First-principles data

r²SCAN run on Ti3Si2 [P4/mbm] finished: magnetization M = 0.0 μB/atom
r²SCAN run on Co2Fe7 [P-3m1, no. 164], (12-33) slab finished: E_surf = 2.8 J m⁻²
r²SCAN+rVV10 run on ordered Mg0.5Hg0.5PbAs2 [I-4, no. 82] finished: calculated electronic band gap = 0.0 eV
r²SCAN run on Cr4MnZnS8 [F-43m, no. 216] finished: density = 3.83 g/cc, cohesive energy E_c = 4.11 eV per atom
HSE06 run on AgP2 [P21/c] finished: calculated direct band gap = 1.34 eV, density = 4.94 g/cc, ΔE vs. competing phases = 0 meV/atom [experiment: density 5.01 g/cm³]
r²SCAN+U run on MoGaO4 [I41md, no. 109] finished: magnetization M = 0.0 μB/atom
r²SCAN run on Cr2Se3 [P-31c, no. 163], (2-1-12) slab finished: WF = 5.3 eV
r²SCAN run on Cu4MnSe4 [P-43m] finished: formation energy from the elements = -0.3 eV per atom
r²SCAN run on Fe7Al12 [P-1], (10-1) surface finished: E_surf = 1.7 J m⁻²
r²SCAN+U run on Ni5SiO4(BO3)2 [Pnma] finished: cell volume per atom = 9 A^3/atom
r²SCAN run on Cu2SrGeS4 [I-42m, no. 121] finished: formation energy from the elements = -0.9 eV per atom
r²SCAN run on Ni3InSn2 [P6/mmm] finished: G = 59 GPa, Young's modulus E = 153 GPa
r²SCAN run on Ga2Co [P4/mmm, no. 123] finished: cell volume per atom = 15 A^3/atom
AFQMC on the volume (with the RPA's size correction) run on ilmenite SnZnO3 finished: V_0 (AFQMC) = 11.36 A^3/atom, AFQMC volume correction = -0.4 %, auxiliary-field QMC bulk modulus B = 157.7 GPa
r²SCAN run on Al2Fe3Ge4 [Cmcm, no. 63] finished: density = 6.79 g/cc, cohesive energy E_c = 4.05 eV per atom
r²SCAN run on CoKH3 [P63/mmc, no. 194] finished: density = 2.72 g/cc, ΔE vs. competing phases = 0 meV/atom, cohesive energy E_c = 2.75 eV per atom, total density of states (TDOS) at E_F = 0.06 per eV per atom
r²SCAN+rVV10 run on GaBeCuSe3 [Cm, no. 8] finished: formation energy from the elements = -0.7 eV per atom
HSE06 run on Sn2Nd2O7 [Fd-3m, no. 227] (remark: 4f levels left out) finished: calculated direct band gap = 4.44 eV [experiment: band gap 3.5 eV (pyrochlore)]
r²SCAN run on Pt3LaP [I4mm, no. 107] finished: cell volume per atom = 18 A^3/atom
r²SCAN+rVV10 run on rock-salt PbTe [Fm-3m], (110) surface finished: E_surf = 0.4 J m⁻²
PBEsol+DMFT at 600 K with a fixed double counting run on TiNiSi-type CoMnSi finished: magnetic-ion character at the poorer band edge in DMFT, set to 0 if gapless or if a wide band determines the gap = 0.00 %
r²SCAN+rVV10 run on SnSr3Cl8 [I4/mmm, no. 139] finished: formation energy from the elements = -2.5 eV per atom
a photovoltaic cell's simulation (drift-diffusion, with HSE06's gap and AMSET on r²SCAN's bands) run on SiAs4Te8 [F-43m, no. 216] finished: power conversion efficiency under 450 nm laser illumination = 3.83 %, J–V curve fill factor at a laser wavelength of 450 nm = 54 %, I_sc per watt of incident laser power at 450 nm = 363 mA/W, open-circuit voltage under 450 nm laser illumination = 0.20 V
r²SCAN run on MnZn3S4 [I-42m, no. 121] finished: highest magnetic moment on any atom = 4.19 μ_B, magnetisation μ_0M = 0.00 T, energy advantage of parallel spin alignment over the best alternative arrangement = -6 meV per magnetic atom